Compound & Space group & System & Method & Remark & ¹⁷O Fermi contact term [MHz] & Anisotropic ¹⁷O hyperfine coupling constant b (A∥ = a + 2b) [MHz] & ¹⁷O quadrupole coupling constant [MHz] & η & Integrated spin magnetization in the atom's Voronoi volume [electrons] & Site-projected net spin of p character (PAW sphere) [electrons] \\
\hline
θ-alumina & C2/m, monoclinic & N_{O}-N_{O}, charge +1, spin 1/2, on the O site with 3 Al at a mean 1.79 Å and the O site with 3 Al at a mean 1.79 Å, about C2h symmetry, nucleus: O with 4 Al at 1.76 to 2.00 Å, 2.61 Å from the atom with the most spin, mean of 4 alike & HSE06 hybrid DFT & this charge is never the stable one & 2.10 & -0.64 & 1.23 & 0.67 & 0.002 & 0.002 \\